gas-phase dissociative electron attachment e⁻ + SnCl2(PMe3) → SnCl(PMe3)⁻ (as loosely held pieces) + Cl / CCSD(T)//ωB97X-D3(BJ) (remark: not checked against measurements; a ground state's spin is unsure) / thermodynamic energy threshold E_thr at 0 K: 3.29 eV
gas-phase dissociative electron attachment e⁻ + SiCpMe3 → SiMe3⁻ + Cp / CCSD(T)//ωB97X-D3(BJ) (remark: not checked against measurements) / thermodynamic energy threshold E_thr at 0 K: 2.39 eV
gas-phase dissociative ionization e⁻ + Hf(NMe2)(OEt) → Hf(OEt) + NMe2⁺ (rearranged) + 2 e⁻ / ωB97M-V//ωB97X-D3(BJ) (remark: not checked against measurements) / thermodynamic energy threshold E_thr at 0 K: 9.58 eV
gas-phase dissociative ionization e⁻ + Mg(SiMe3)Cl → Mg(SiMe3) + Cl⁺ + 2 e⁻ / ωB97M-V//ωB97X-D3(BJ) (remark: not checked against measurements) / thermodynamic energy threshold E_thr at 0 K: 17.94 eV
gas-phase ion-pair formation e⁻ + Ti(C5Me5)H3 → TiH3⁻ + C5Me5⁺ + e⁻ / B2GP-PLYP-D3(BJ)//ωB97X-D3(BJ) (remark: not checked against measurements) / thermodynamic energy threshold E_thr at 0 K: 9.89 eV
the gas-phase dissociative electron attachment e⁻ + WCl5(OSiMe3) → WCl4(OSiMe3)⁻ + Cl / r2SCAN-D4//ωB97X-D3(BJ) (remark: not checked against measurements) / thermodynamic energy threshold E_thr at 0 K: 0.08 eV
gas-phase dissociative electron attachment e⁻ + CoCp(CO)(thf) → CoCp(CO)⁻ + THF, thf: tetrahydrofuran / PBE0-D3(BJ)//ωB97X-D3(BJ) (remark: not checked against measurements; a ground state's spin is unsure) / thermodynamic energy threshold E_thr at 0 K: -0.38 eV